Compound & Space group & Functional & Remark & Transverse elastic wave velocity in the polycrystal [km s⁻¹] & Debye temperature (elastic) [K] \\
\hline
Fr2Rb2Ag4TeSe3 & Cm & GGA-PBEsol & - & 1.609 & 168.6 \\
Hg6SeSTe4 & C2 & PET-MAD-S 1.6 (machine-learned potential) & - & 1.046 & 109.4 \\
CaRuNiO6 & P312 & GGA-PBEsol & - & 2.990 & 438.6 \\
rhombohedral LuNiF$_6$ & #148 & GGA-PBEsol & - & 1.703 & 230.4 \\
orthorhombic VWAgPt & #47 & HSE & - & 2.361 & 320.3 \\
orthorhombic MoRh$_2$ & #71 & HSE & - & 3.430 & 473.0 \\
monoclinic Li$_2$TeS$_3$ & #9 & r²SCAN & doubtful: it relaxed to a cell whose proportions differ from the given one's by over 8% & 2.042 & 240.7 \\
Na3Ir3SeS5 & Cm & GGA-PBEsol & - & 2.316 & 293.3 \\
tetragonal CuAgCdGeTe$_4$ & #82 & DFT-LDA & - & 1.655 & 180.0 \\
monoclinic Zn$_4$Cd$_2$Te$_5$Se & #8 & PET-MAD-S 1.6 (machine-learned potential) & - & 1.873 & 201.6 \\
tetragonal Y$_2$Sc$_4$In$_2$PN & #139 & HISS & - & 3.599 & 424.0 \\
La6Te4SO & C2/m & MACE-MPA-0 (machine-learned potential) & - & 2.033 & 219.5 \\
tetragonal Al$_2$PAs & #122 & GGA-PBEsol & - & 3.730 & 443.8 \\
triclinic Mg$_2$Ag$_2$Ga$_2$SeS$_5$ & #1 & PET-OMat-S (machine-learned potential) & - & 2.212 & 259.7 \\
tetragonal Ta$_3$Mn$_2$Fe & #123 & GGA-PBEsol & - & 2.679 & 372.2 \\
Na2AgF3 & Immm & GGA-PBEsol & - & 2.111 & 298.1 \\
tetragonal VPd$_2$Pt & #123 & HSE & - & 2.600 & 352.6 \\
monoclinic GaAl$_3$N$_3$P & #8 & HSE & - & 4.863 & 688.1 \\
LuInC3N6 & R3 & PET-MAD-S 1.6 (machine-learned potential) & - & 2.352 & 320.6 \\
orthorhombic Sb$_2$SiO$_5$ & #36 & GGA-PBEsol & - & 2.737 & 381.9 \\
Ti3Cu & Immm & GGA-PBEsol & - & 2.265 & 308.4 \\
triclinic AgAuCd$_2$Ga$_2$Te$_6$ & #1 & MACE-MPA-0 (machine-learned potential) & - & 1.450 & 150.8 \\
monoclinic SrCa$_2$PbTeSe$_3$ & #6 & GGA-PBEsol & - & 2.275 & 245.6 \\
triclinic CdGa$_2$S$_3$Se & #1 & HSE & - & 2.314 & 265.8 \\